Computed values

MgO in the rock-salt structure with Be occupying 2 of the 16 Mg sites in the cell, one quasi-random atomic arrangement, (111) film strained -1% along both in-plane directions, symmetry P1, pseudo-cubic axes a, b, c from shortest to longest | r2SCAN+rVV10 (remark: this method missed its lab check; r2SCAN+rVV10 missed a lab check of how strain shifts anatase's soft mode) | frequency of the soft mode polarized along b: 473 cm⁻¹ | soft-mode fraction of the ionic dielectric constant along b: 0.16